r²SCAN+U predicts that Ba₂CoO₆Ru in C2/m, monoclinic has a number of electrons in occupied 5p states per Ba atom of 5.9, an occupied Ba 5p band centre relative to the VBM of -11.22 eV, a number of electrons in occupied 3d states per Co atom of 7.0, an occupied Co 3d band centre relative to the VBM of -3.68 eV, a number of electrons in occupied 4d states per Ru atom of 5.6 and an occupied Ru 4d band centre relative to the VBM of -4.27 eV.
r²SCAN+rVV10 predicts that GaInS₃ in P1, triclinic has a number of electrons in occupied 5s states per In atom of 0.9, an occupied In 5s band centre relative to the VBM of -6.81 eV, a number of electrons in occupied 5p states per In atom of 1.5, a number of electrons in occupied 4s states per Ga atom of 1.0, an occupied Ga 4s band centre relative to the VBM of -7.44 eV and a number of electrons in occupied 4p states per Ga atom of 1.7.